Calculated properties

ScAsTe (P4/nmm), (001) surface / r²SCAN+rVV10 / specific surface energy 0.36 J/m^2
AgCuCdSnSe₄ (I4̄), (110) facet / r²SCAN+rVV10 / specific surface energy 0.53 J/m^2
MgIn₂S₄ (P4₁22), (100) facet / r²SCAN (remark: may be polar) / specific surface energy 0.65 J/m^2
YBi₃S₆ (P2₁/m), (102̄) facet / r²SCAN+rVV10 / specific surface energy 0.45 J/m^2
Ta₂SnC (P6₃/mmc), (101̄2) facet / r²SCAN / specific surface energy 1.71 J/m^2
CoGa₂Al₆ (P6̄2m), (101̄1) facet, ISPIN = 1 / r²SCAN / specific surface energy 1.08 J/m^2
TaMnPd₆ (P4/mmm), (113) facet / r²SCAN / specific surface energy 1.89 J/m^2
La₂MgO₄ (Cmce), (131) facet / r²SCAN / specific surface energy 1.14 J/m^2
Cd₂ZnS₃ (Imm2), (010) facet / r²SCAN+rVV10 / specific surface energy 0.61 J/m^2
Ta₆O (C2/m), (110) facet / r²SCAN / specific surface energy 2.77 J/m^2
KOsF₆ (R3̄), (112̄0) facet / r²SCAN / specific surface energy 0.12 J/m^2
FeZrSbO6 (P21/c), (011) surface / r²SCAN / specific surface energy 1.37 J/m^2
Tb₂Co₃Ge₅ (Ibam), (121) facet / GGA-PBEsol / specific surface energy 1.53 J/m^2
Rb₂HgSnTe₄ (I4̄2m), (110) facet / r²SCAN (remark: may be polar) / specific surface energy 0.41 J/m^2
Sc₄SbS₃ (P6₃/mmc), (101̄3) facet / r²SCAN+rVV10 / specific surface energy 1.12 J/m^2
KCa₂LaF₈ (P4/mmm), (212) facet / r²SCAN / specific surface energy 0.55 J/m^2
Sc₂BiSe (R3̄m), (101̄4) facet / r²SCAN / specific surface energy 0.45 J/m^2
Hf₂RuAl₃ (P6₃/mmc), (101̄0) facet / GGA-PBEsol / specific surface energy 1.86 J/m^2
NiTiTeO6 (P-31c), (0001) surface / r²SCAN+U / specific surface energy 0.68 J/m^2
BeCdSn₂P₄ (I4̄), (121) facet / r²SCAN+rVV10 / specific surface energy 0.92 J/m^2
Ni₃Be₂Si (P3̄m1), (112̄0) facet, ISPIN = 1 / GGA-PBEsol / specific surface energy 2.07 J/m^2
BaCaGe (Pnma), (201) surface / r²SCAN / specific surface energy 0.64 J/m^2
As₄O₅Cl₂ (P2₁/c), (322) facet / r²SCAN+rVV10 (remark: perhaps lowered by a distortion) / specific surface energy 0.21 J/m^2
CsBeCl₃ (R3m), (0001) facet / r²SCAN+rVV10 / specific surface energy 0.15 J/m^2